[DFT (r2SCAN)] triclinic MnFe4Ga [P-1]: average Bader charge of Mn = 0.30 e, average Bader charge of Fe = -0.02 e, average Bader charge of Ga = -0.21 e
[r2SCAN+U] Ba2Co(AsO4)2 [P-1]: average Bader charge of Ba = 1.68 e, average Bader charge of Co = 1.39 e, average Bader charge of As = 2.77 e, average Bader charge of O = -1.29 e
[DFT (r2SCAN)] monoclinic Nb2S3 [C2/m]: average Bader charge of Nb = 1.53 e, average Bader charge of S = -1.02 e
[DFT (r2SCAN)] rhombohedral Na3PdRh3S8 [R-3m]: average Bader charge of Na = 0.86 e, average Bader charge of Pd = 0.57 e, average Bader charge of Rh = 0.64 e, average Bader charge of S = -0.63 e
[DFT (r2SCAN)] cubic MnAl2 [Fd-3m]: average Bader charge of Mn = -1.51 e, average Bader charge of Al = 0.75 e
[r2SCAN+rVV10] monoclinic ZnSiP [Cm]: average Bader charge of Zn = 0.64 e, average Bader charge of Si = 0.49 e, average Bader charge of P = -1.13 e
[DFT (r2SCAN)] orthorhombic GdY7O12 [I212121]: average Bader charge of Gd = 2.12 e, average Bader charge of Y = 2.21 e, average Bader charge of O = -1.47 e
[r2SCAN+rVV10] trigonal Rb2GdYTe4 [P-3m1]: average Bader charge of Rb = 0.78 e, average Bader charge of Gd = 1.78 e, average Bader charge of Y = 1.89 e, average Bader charge of Te = -1.31 e